| Crystal | Case | Method | Remark | Result |
|---|---|---|---|---|
| Si$_{0.5}$Ge$_{0.5}$(001)/SiO$_2$ heterostructure with the Si$_{0.5}$Ge$_{0.5}$ epitaxially strained to Si | Si atom (bonded to 3 O at 1.62 to 1.65 Å and 1 Si at 2.51 Å; 1.3 Å from the defect's centre; 5.3 Å into the amorphous SiO2 from the interface) at an O vacancy (charge 0; 4.5 Å into the amorphous SiO2 from the interface) in a stack | r²SCAN ΔSCF on HSE06 geometries | atoms' shifts narrowly missed their lab check; one small model of the interface; the alloy is an ordered stand-in; the frozen core made Si's shifts 12% too large in test molecules | Si 2p core-level shift relative to the same atom in the defect-free structure -0.67 eV |
| 4-atom Co cluster on CH$_3$-terminated Si(111), with one CH$_3$ per top-layer Si atom | lowest-energy structure found, unreacted with the surface | r²SCAN+rVV10 | this method missed its lab check; may include a change of the surface itself; an atom lies within the surface; the lowest form lies wholly beneath the top layer; its magnetic state differs between methods; the flat form isn't level | energy per atom to break the cluster up completely into isolated adatoms on the surface 0.54 eV; energy required to detach a single atom from the cluster onto the bare surface as an isolated adatom 1.03 eV; per-atom atomization energy of the supported cluster, to free atoms and the bare surface 3.81 eV; fragmentation energy into adsorbed clusters of 2 and 2 atoms 1.45 eV |